Si vacancy with added H near the interface of SiO2 on Si0.75Ge0.25(001) strained to Si, 3.5 Å into the Si0.75Ge0.25 from interface 1; HISS (remark: one site in one model; shallow levels aren't counted; a nearby site is lower; the defect moves or rebonds away from this site); stable charge with the Fermi level at the VBM of Si0.75Ge0.25 0.00 e; stable charge with the Fermi level at the CBM of Si0.75Ge0.25 -1 e